DFT results

compound, system, method, remark, result
interstitial H near the Si(001)/SiO₂ interface, "1.2 Å into the Si from interface 1, bonded to 2 Si at charge +1, bonded to 1 Si at charge -1", TASK, one site in one model; a metastable level in HSE06; the same calculation in HSE06 missed its lab check, thermodynamic transition level ε(+1/0) relative to the Si valence band maximum 0.58 eV; thermodynamic transition level ε(0/-1) relative to the Si valence band maximum 0.45 eV
O_i near the interfaces of HfO₂ with a SiO₂ interlayer on Si(110), "2.3 Å into the amorphous HfO2 from interface 3, the second interface of SiO2 with HfO2, bonded to 3 Hf + 1 O at charge 0, bonded to 2 Hf at charge -2", r2SCAN meta-GGA, one site in one model; one charge is only metastable; not converged with the cell's size; the same calculation in HSE06 missed its lab check, thermodynamic transition level ε(0/-2) relative to the Si valence band maximum -0.92 eV
"N dangling bond bonded to two Si, close to the interface of Si₃N₄ on (001) Si", at a depth of 3.3 Å in amorphous Si₃N₄ from interface 2, TASK, one site in one model; one charge is only metastable; the same calculation in HSE06 missed its lab check, thermodynamic transition level ε(+1/0) relative to the Si valence band maximum -1.48 eV